Simulation summary

[r²SCAN] Ca3Rh2(SeO3)6 (R-3c, rhombohedral): ab-plane effective electron mass = 3.8 mₑ, electron effective mass m_e* along the c direction = 5.2 mₑ
[r2SCAN+rVV10] K3PrHo2Te6 (potassium praseodymium holmium telluride) (C2/m, monoclinic): electron effective mass m_e* along the b direction = 0.42 mₑ, electron effective mass along a = 0.42 mₑ, out-of-plane (⊥ ab) electron effective mass m* = 0.73 mₑ
[r2SCAN+rVV10] CsYMnTe3 (cesium yttrium manganese telluride) (Cmcm, orthorhombic): electron effective mass m_e* along the c direction = 1.1 mₑ, electron effective mass along a = 1.4 mₑ, electron effective mass m_e* along the b direction = 14 mₑ
[r²SCAN] Ba2Cu2ThS5 (barium copper thorium sulfide) (C2/m, monoclinic): electron effective mass m_e* along the b direction = 0.50 mₑ, m_e* at 4° from [10−1] = 0.54 mₑ, conduction-band effective mass at 22° from the normal to the (001) plane = 1.3 mₑ
[r²SCAN] ordered ZnSe0.8S0.2 (P3m1, trigonal): ab-plane effective electron mass = 0.16 mₑ, electron effective mass m_e* along the c direction = 0.15 mₑ
[r²SCAN] CsDy2Cu3S5 (cesium dysprosium copper sulfide) (Cmcm, orthorhombic): electron effective mass along a = 0.31 mₑ, electron effective mass m_e* along the c direction = 2.1 mₑ, electron effective mass m_e* along the b direction = 2.8 mₑ
[r²SCAN] ordered Ge0.5Si0.5 (Pmma, orthorhombic): electron effective mass along a = 0.28 mₑ, electron effective mass m_e* along the c direction = 0.32 mₑ, electron effective mass m_e* along the b direction = 0.65 mₑ
[r2SCAN+rVV10] Rh2Te2IBr (Cm): m_e* at 11° from [10−1] = 0.34 mₑ, electron effective mass m_e* along the b direction = 0.35 mₑ, m_n* at 29° to the bc-plane normal = 0.67 mₑ